We ran DFT-HSE06 on VGaSiO₅ [No. 62] and found that its formation energy is -2.58 eV per atom.